According to DFT (LDA), In2GaAl2Sb5 (Imm2) has a bulk modulus of 52 GPa.
According to DFT-PBEsol, Yb6NbO12 (R-3) has a bulk modulus of 158 GPa.
At the PET-OMAD-S (machine-learned potential) level, Y2PtGa3 (Cm) shows a bulk modulus of 91 GPa.
According to DFT-PBEsol, Hf2SnGeO8 (Cmmm) has a bulk modulus of 217 GPa.
At the PET-MAD-S 1.6 (machine-learned potential) level, AgCu2VSe4 (P-42m) shows a bulk modulus of 30 GPa.
At the HISS level, Rh3NiGa2 (P-3m1) shows a bulk modulus of 218 GPa.
According to EAM (force field), W2Co6Al3Cu (I4mm) has a bulk modulus of 108 GPa.
According to PET-OMAD-S (machine-learned potential), D022-TiGa3 has a bulk modulus of 105 GPa.